Calculations on adsorbed Al(CH$_{3}$)$_{3}$ on the aluminum-terminated (001) surface of θ-phase CuAl$_{2}$ precovered by 8.2 chlorine atoms per square nanometer (lateral cell area: 1.46 nm²) with optB88-vdW//rev-vdW-DF2 (remark: the same calculation in rev-vdW-DF2 missed its lab check on clean surfaces; the surface itself rearranges) yield an adsorption energy (negative if bound) of -0.85 eV. Calculations on an O atom (bonded to 2 Ga and 2 Zn; 3.19 Å from the defect) at an O vacancy (charge 0; the missing O was bonded to 2 Ga and 1 Zn; nearest metals Ga at 1.4 Å, Ga at 1.5 Å, Zn at 2.1 Å, Ga at 2.8 Å and Ga at 3.7 Å) in amorphous In-Ga-Zn oxide (In:Ga:Zn = 2:1:1) with DFT (r2SCAN) (remark: such values missed their lab check; a learned potential made the glass) yield a quadrupole coupling C_Q of ¹⁷O of -3.34 MHz and a field-gradient asymmetry η of 0.56. Calculations on SiH$_{2}$F$_{2}$(ads) → SiH$_{2}$F(ads) + F(ads) on the Mo(321) surface with RPBE//rev-vdW-DF2 (remark: not checked against measurements) yield a reaction energy (each species adsorbed separately) of -1.13 eV. With r2SCAN on r2SCAN+rVV10 geometries, we obtain for a surface O atom (bonded to Y, and to Mo of the adsorbate; 1.0 Å above the adsorbate-free surface's top heavy atom) beside the adsorbed product of the step O-H* + MoO2Cl2 → O-MoO2Cl* + HCl on OH-terminated bixbyite Y$_{2}$O$_{3}$(111) with a bridging OH density of 3.1 nm⁻² (0.52 nm⁻² coverage) (remark: the product may have lower forms; less sure, as electrons probably drifted into a level that the hole pulls down) a Bader charge of O (with the core hole, counting its charge) of -0.65 e. With HSE06 ΔSCF on r2SCAN+rVV10 geometries, we obtain for a C atom (in C5H8InO3; bonded to O and 2 C; one of 2 alike) of the adsorbed product of the step O-In(acac)2* + H2O → O-In(OH)(acac)* + Hacac (earlier: In(acac)3 binds at O-H and loses acac as Hacac) on amorphous InGaZnO4 with 6.9 OH per nm² (coverage 0.86 per nm²) (remark: its lab check passed, but had no case like this; one small patch, and a learned potential made the glass; the surface is metastable, as it has a lower form; the product may have lower forms) a core-level C 1s binding energy (from the vacuum level of the adsorbate-free surface, calibrated to one measured line) of 291.98 eV. Calculations on the reaction [C4H9S]* + HfCl4 → Cl* + [C4H9S]HfCl3 at a full inhibitor layer of butanethiol (bound by BuSH + OH* → C4H9S* + H2O; 4.1 per nm²) on a-MoO$_{3}$ with 4.1 OH/nm² (Mo native oxide model) (slab cell with a surface area of 1.46 nm²) with optB88-vdW//r2SCAN+rVV10 (remark: not checked against measurements; from a constrained structure, not a true saddle; one patch of a glass that a learned potential made; the products lie above the transition state) yield a transition-state energy (relative to the separated reactants) of 0.47 eV. Calculations on an isolated neutral P–As atom pair (lowest state found, impact parameter b = 0, vs. E$_{cm}$) with scalar-relativistic PBE0 (remark: not checked against measurements) yield a distance of closest approach (at 1 eV) of 1.577 Å, a distance of closest approach (at 3 eV) of 1.527 Å, a distance of closest approach (at 10 eV) of 1.406 Å, a distance of closest approach (at 30 eV) of 1.221 Å, a distance of closest approach (at 100 eV) of 0.949 Å and a distance of closest approach (at 300 eV) of 0.712 Å. With LAK ΔSCF on r2SCAN geometries, we obtain for a W atom (bonded to 1 O at 1.85 Å and 7 W at 2.62 to 3.23 Å; 3.1 Å from the defect's centre; in the electrode's outer plane that the polarization points away from) at F on O's site (1.9 Å into the orthorhombic Hf0.5Zr0.5O2 from the electrode's outer plane that the polarization points away from) in a stack of W(001)/orthorhombic Hf$_{0.5}$Zr$_{0.5}$O$_{2}$/W(001) stack with 6.0 extra O atoms per nm² (remark: atoms' shifts narrowly missed their lab check; one small model of the interface; the stack has a lower, rebuilt form) a core-level W 4f binding-energy shift (relative to the same atom without the defect) of -0.25 eV. With CCSD(T)//PBE0-D3(BJ), we obtain for the gas-phase reaction Ru(EtCp)(dmpd) + H2 → Ru(dmpd)H + EtCpH (dmpd: 2,4-dimethylpentadienyl) (remark: not checked against measurements; the saddle lies below the separated products; oxidative addition wasn't searched) an activation enthalpy at 298 K (one step, from separated reactants) of 194.3 kJ/mol. Calculations on the F_O defect in a-In-Zn-O (In/Zn = 1/5) (O site originally coordinated by two Zn at 2.00 and 2.11 Å and two In at 2.15 and 2.21 Å) with DFT (r2SCAN) (remark: a learned potential made the glass; not checked against measurements; one site in one model; in a larger cell the conduction band may take its electrons) yield a transition level below conduction band (+1/-1) of -0.98 eV. With ωB97M-V//ωB97X-D3(BJ), we obtain for the gas-phase dissociation AlH(OSiH3) → Al(OSiH3) + H (remark: not checked against measurements) a bond dissociation energy at 0 K of 1.27 eV. With DFT (r2SCAN), we obtain for Ga2O3 [C2/m] (β-gallia-type structure, axes b < c < a, β = 104°, in shear on (001) along [010], other stresses relaxed) a distance between the Ga-O neighbours that the load stretches most (at 10.5% shear strain) of 2.334 Å and a distance between the Ga-O neighbours that the load stretches most (at 14% shear strain) of 2.673 Å. Calculations on the gas-phase reaction Zr(tBu)4 → Zr(tBu)3 + tBu with a collision-limit estimate on ωB97M(2)//PBE0-D3(BJ) (remark: not checked against measurements) yield a log10 of an upper bound on the high-pressure rate constant in s⁻¹ (200 °C) of -7.1, a log10 of an upper bound on the high-pressure rate constant in s⁻¹ (300 °C) of -2.1 and a log10 of an upper bound on the high-pressure rate constant in s⁻¹ (400 °C) of 1.4. Calculations on the band of the Si-H stretch of SiH bonded to three Si (one mode per cell) at the reacting site before the step SiH3CH3(g) → SiH2CH3* + H* (at two bonded surface atoms (bare Si and bare Si)) on otherwise H-covered Si(110) (1.3 nm² cell) with rev-vdW-DF2 (remark: not checked against measurements) yield an infrared intensity (per cell, field normal to the surface) of 7.8 km/mol. Calculations on polar o-phase HfO$_{2}$ with Si on 6.25% of cation sites, the dopants occupying neighbouring cation planes one after another, perpendicular to the Pca2_1 c axis (zero stress, Hf$_{30}$Si$_{2}$O$_{64}$ supercell, single domain, axis 1 ∥ long axis, axis 3 ∥ P (fluorite reference)) with DFT (LDA) (remark: not checked against measurements) yield an elastic constant C11 of 363 GPa, an elastic constant C22 of 394 GPa, an elastic constant C33 of 403 GPa, an elastic constant C23 of 140 GPa, an elastic constant C13 of 123 GPa and an elastic constant C12 of 146 GPa. With r2SCAN ΔSCF on HSE06 geometries, we obtain for an O atom (bonded to 1 Si at 1.71 Å and 3 Hf at 2.27 to 2.33 Å; 2.0 Å into the amorphous HfO2 from the SiO2/HfO2 interface nearest the channel's upper face) in a stack of HfO$_{2}$/SiO$_{2}$ gate stack on Si(001) (remark: atoms' shifts narrowly missed their lab check; one small model of the interface; includes this model's interface dipole) a core-level O 1s binding-energy shift (relative to the mean line inside the amorphous SiO2 on the channel's upper face) of -0.30 eV. Calculations on a surface N atom (bonded to 4 Ga; 0.9 Å below the surface's top heavy atom; one of 6 alike) of clean GaN(10$\bar{1}$0) surface with r2SCAN ΔSCF on r2SCAN+rVV10 geometries (remark: its lab check passed, but had no case like this) yield a core-level N 1s binding energy (from the vacuum level, calibrated to one measured line) of 402.21 eV, a core-level N 1s binding-energy shift (relative to the substrate's own line) of 0.42 eV, an initial-state part of the N 1s shift (relative to the substrate's own line) of 0.37 eV and a final-state (screening) part of the N 1s shift (relative to the substrate's own line) of 0.05 eV. With PBEsol + Boltzmann transport with a constant mean free path, we obtain for Ni$_{2}$B [I4/mcm, #140] (structure optimized with r2SCAN) (remark: the same calculation in r2SCAN missed its lab check) an apparent carrier density from the size of the mean Hall coefficient at 295 K of 14.9 ×10²² cm⁻³ and a Hall mobility at 295 K per nm of mean free path of 0.542 cm²/(V s). With rev-vdW-DF2//r2SCAN+rVV10, we obtain for the reaction Mo(CO)6 → Mo(CO)5* + CO at a full inhibitor layer of ethanol (bound by EtOH + OH* → C2H5O* + H2O; 5.4 per nm²), less one molecule per cell, on amorphous Al$_{2}$O$_{3}$ with 7.2 OH/nm² (slab cell with a surface area of 1.11 nm²) (remark: not checked against measurements; one patch of a glass that a learned potential made; the slab has a lower form) a reaction energy (from the separated reactants to the adsorbed products) of 2.12 eV. Calculations on the gas-phase dissociation TaCl3(OMe)⁻ → TaCl2(OMe)⁻ + Cl with ωB97M-V//ωB97X-D3(BJ) (remark: not checked against measurements; spin-contaminated) yield a dissociation energy at 0 K of 5.10 eV. Calculations on C on the N site in β-Si$_{3}$N$_{4}$ (at the 2c position, 3 × Si at ⟨d⟩ = 1.73 Å) with r2SCAN with HSE06 band edges (remark: this method missed its lab check on levels) yield a zero phonon line (electron capture at charge 0) of 3.12 eV, a relaxation energy (electron capture at charge 0) of 0.81 eV, a mean phonon energy (electron capture at charge 0) of 92 meV, a lower bound on the Huang Rhys factor (electron capture at charge 0) of 8.8, a classical barrier to nonradiative capture (electron capture at charge 0) of 1.65 eV and an emission width at 300 K (electron capture at charge 0) of 0.66 eV. Calculations on the gas-phase dissociation SeHEt⁻ (in loosely held pieces) → SeH + C2H5⁻ with ωB97M-V//ωB97X-D3(BJ) (remark: not checked against measurements; the ion is at best metastable) yield a dissociation energy at 0 K of 2.48 eV. With transition-state theory on optB88-vdW//r2SCAN+rVV10, we obtain for the reaction [C6H6N]* + TiCl4 → Cl* + [C6H6N]TiCl3 at a full inhibitor layer of aniline (bound by aniline + OH* → C6H6N* + H2O; 2.7 per nm²), less one molecule per cell, on amorphous TiO$_{2}$ with 4.1 OH/nm² (1.46 nm² supercell, gas pressure 10 Pa) (remark: not checked against measurements; from a constrained structure, not a true saddle; one patch of a glass that a learned potential made; the products lie above the transition state; with estimated vibrations) a log10 of the rate constant of the reaction from the adsorbed state in s⁻¹ (250 °C) of 2.1. With ωB97M-V with measured sublimation enthalpies and rev-vdW-DF2's formation energy of the solid, we obtain for the reaction Ru(EtCp)2(g) + AlH3(N(CH3)3)(g) → RuAl(s) + 2 cyclo[C(CHCH3)CHCHCHCH](g) + N(CH3)3(g) + 5/2 H2(g) (remark: this method missed its lab check) a reaction enthalpy at 298 K of 1.45 eV. With transition-state theory on ωB97M-V//r2SCAN+rVV10, we obtain for bis(cyclopentadienyl)dimethylhafnium adsorbed on a full inhibitor layer of butylphosphonic acid (bound by BuPO3H2 + OH* → PC4H10O3* + H2O; 3.4 per nm²), less one molecule per cell, on amorphous SiO$_{2}$ with 4.1 OH/nm² (slab cell with a surface area of 1.45 nm²) (remark: not checked against measurements; one patch of a glass that a learned potential made; the slab has a lower form; with estimated vibrations) a Arrhenius activation energy of molecular desorption (250 °C) of 0.81 eV, a log10 of the rate constant of molecular desorption in s⁻¹ (150 °C) of 8.1, a log10 of the rate constant of molecular desorption in s⁻¹ (250 °C) of 9.9 and a log10 of the rate constant of molecular desorption in s⁻¹ (350 °C) of 11.2. With r2SCAN-D4//ωB97X-D3(BJ), we obtain for the gas-phase dissociative ionization e⁻ + SiMe2(OEt) → SiMe(OEt)⁺ + CH3 + 2 e⁻ (remark: not checked against measurements) a thermochemical threshold energy at 0 K of 9.83 eV. Calculations on V_O–2H complex near the interface of a-HfO$_{2}$ on a-In$_{3}$GaZn$_{2}$O$_{8}$ (0.0 angstroms inside the HfO$_{2}$ (amorphous) from interface 2) with hybrid DFT (HSE06) (remark: one site in one model) yield a net spin moment (charge state 0) of 0.00 μB. Calculations on an O atom (bonded to 2 Ga and 1 Zn; 3.13 Å from the defect) at an O vacancy holding one H (charge +1; as H on metal; the missing O was bonded to 2 Ga and 1 Zn; nearest metals Ga at 1.8 Å, Zn at 2.2 Å, Ga at 2.8 Å, Ga at 3.1 Å and Ga at 3.3 Å) in amorphous Ga-Zn-O with Ga:Zn = 2:1 with HSE06 on r2SCAN geometries (remark: such values missed their lab check; a learned potential made the glass) yield a quadrupole coupling C_Q of ¹⁷O of 4.77 MHz. Calculations on the reaction EtCpH* → (EtCp)* + H* on Si-terminated CoSi2(111) (EtCpH: 1-ethylcyclopentadiene) with r2SCAN+rVV10//rev-vdW-DF2 (remark: not checked against measurements) yield a reaction energy (each species adsorbed separately) of -0.10 eV. With DFT (r2SCAN), we obtain for a Ga atom (bonded to 5 O; to 4 O without the defect; 3.03 Å from the defect) at an O vacancy holding two H (charge 0; as two H on metals; the missing O was bonded to 2 In, 1 Ga and 1 Zn; nearest metals In at 2.1 Å, In at 2.1 Å, Ga at 2.3 Å, Zn at 2.8 Å and Ga at 3.3 Å) in amorphous In-Ga-Zn oxide (In:Ga:Zn = 3:1:2) (remark: not checked against measurements; a learned potential made the glass; includes a lasting rearrangement of the glass; with the core hole its sign may differ) an initial-state Ga 1s binding-energy shift (relative to its element's mean in the defect-free film) of 0.35 eV and an initial-state Ga 1s binding-energy shift (relative to the same atom without the defect) of -0.01 eV. Calculations on CCH$_{2}$CH$_{2}$C adsorbed on the Ir(111) surface precovered with 5.8 × 10^14 O atoms/cm² (lateral cell area: 1.03 nm²) with rev-vdW-DF2 (remark: this method missed its lab check on clean surfaces) yield a formation energy (against CH4(g) and H2(g)) of 3.42 eV and a change in adsorption energy from the clean surface (positive if weaker) of 0.80 eV. With r2SCAN with semicore states, we obtain for an O atom (bonded to 1 In, 1 Ga and 1 Zn at 1.77 to 2.13 Å) in amorphous In-Ga-Zn oxide (In:Ga:Zn = 1:3:2) (defect-free, quenched sample 5) (remark: such values missed their lab check; a learned potential made the glass) a quadrupole coupling C_Q of ¹⁷O of 4.25 MHz.